Computed values

Crystal	Functional	net change in energy since the start [eV]
Si: the Si(001) surface with 1 N, 3 P and 2 H added, and 3 Si removed, structure 25a31e	PBEsol	0.07